Ga5NAs4 (Imm2, orthorhombic), neutral vacant As site (Vac_As) (site 1 of 2), 30-atom cell by r2SCAN → density of electronic states g(E) within roughly 0.4 eV on either side of the Fermi level 0.159 states/eV per atom
ZnTe, Nb-on-Zn substitution (Nb_Zn), 1 in 16 by PBEsol → total spin moment per cell 2.926 Bohr magnetons, highest spin magnetic moment among all atomic sites 1.738 Bohr magnetons
Ag2CdSiSeTe3 (Cm, monoclinic) by r2SCAN → me* 0.10 m0
SrLaY2Co (P4/mmm, tetragonal), neutral vacant Sr site (Vac_Sr), 30-atom cell by HSE06 → density of electronic states g(E) within roughly 0.4 eV on either side of the Fermi level 0.893 states/eV per atom
Ti2ZrMoTe8 (P2/m, monoclinic) by r2SCAN (remark: not the ground state; doubtful: it includes the strain energy of another functional's geometry) → ΔEf -0.7 eV per atom
Ba2AuInO4 (P4/mmm, tetragonal), Tl-on-In substitution (Tl_In), 1 in 4 by HSE06 → calculated largest energy gap near the Fermi level 2.256 eV, calculated energy separation between the highest filled and lowest empty states 2.256 eV
ordered GaP0.5Sb0.5(11-20) surface (P3m1, trigonal), 4.1 Å film by HSE12+SOC → calculated VBM–CBM gap 2.4 eV
ordered MoS0.5SeTe0.5 (Cm, monoclinic) by PET-OMat-S+D3(BJ) (machine-learned potential) → mean atomic volume 20 Å^3/atom
BaRuP(101) surface (P4/nmm, tetragonal), 3.7 Å film by PBEsol+DMFT → largest persistent d-electron local moment in the paramagnet 0.145 Bohr magnetons, largest instantaneous d-shell magnetic moment 1.426 Bohr magnetons, quasiparticle mass enhancement 1.105
HfSnS4 (C2/m, monoclinic), Cl-on-S substitution (Cl_S) (next to 2 Hf and 1 Sn), 1 in 24 by SevenNet-l3i5+D3(BJ) (machine-learned potential) → substitution energy -0.9 eV
Mg14AgIn (P4/mmm, tetragonal), neutral N in an interstitial position (N_i), 32-atom cell, from the pure elements by r2SCAN+SOC (remark: doubtful: it includes the strain energy of another functional's geometry) → energy of formation -1.5 eV
ZnTa2O6 (P42/mnm, tetragonal), Mn-on-Ta substitution (Mn_Ta), 1 in 8 by PBEsol+U (remark: doubtful: the moment doesn't fit the electron count, so bands are partly filled on this k-mesh) → total spin moment per cell 3.091 Bohr magnetons, highest spin magnetic moment among all atomic sites 2.962 Bohr magnetons
Ti3NTe (Cmcm, orthorhombic), Zr-on-Ti substitution (Zr_Ti) (site 2 of 2), 1 in 18 by PBEsol → substitution energy 0.1 eV
Zr3Nb2N5(110) surface (C2/m, monoclinic), 12.0 Å film by PBEsol → surface energy γ 2.5 J/m^2
SrMg2In6(100) surface (Immm, orthorhombic), 8.9 Å film by WC → density of electronic states g(E) within roughly 0.2 eV on either side of the Fermi level 0.473 states/eV per atom
SrPtZn (P-6m2, hexagonal), Ni-on-Zn substitution (Ni_Zn), 1 in 8 by r2SCAN → density of electronic states g(E) within roughly 0.4 eV on either side of the Fermi level 0.440 states/eV per atom
ZrAu2, (110)-cut slab, about 10 Å thick, with Pd for the outermost Au by WC → density of electronic states g(E) within roughly 0.2 eV on either side of the Fermi level 0.567 states/eV per atom
Sc5As3Se3 (Pmm2, orthorhombic) by r2SCAN → mean atomic volume 30 Å^3/atom
NaOsO3(100) surface (Pnma, orthorhombic), 5.4 Å film by HSE06 → density of electronic states g(E) within roughly 0.4 eV on either side of the Fermi level 0.361 states/eV per atom
MgSn3PbSe5 (Cm) by SevenNet-l3i5 (machine-learned potential) → speed of sound (shear waves, polycrystal) 1.831 km s⁻¹, Debye temperature from elastic constants 202.7 K
Sn3S2Se4, isolated sheet by WC → orientationally averaged effective hole mass (harmonic average) 0.394 m0
LaZn3Si (I4mm) by MACE-MPA-0 (machine-learned potential) → compression modulus 75 GPa
Ta5Si (Cmmm, orthorhombic) by r2SCAN → density ρ 14.96 g/cm3, average distance from each atom to its closest neighbor 2.772 angstrom, a 4.453 angstrom, lattice parameter b 13.36 angstrom, lattice constant c 3.480 angstrom, mean Ta–neighbor distance (8 nearest neighbors) 2.831 angstrom [observed: Ta5Si (hexagonal): density 12.86 g/cm³ (theoretical density)]
TiNbRu2 (P4/mmm, tetragonal), neutral Ti antisite on the Nb site (Ti_Nb), 32-atom cell by HSE06 → density of electronic states g(E) within roughly 0.4 eV on either side of the Fermi level 0.501 states/eV per atom